Ru5PdSi4 (space group #123) by HSE06 -> computed band gap 0.0 eV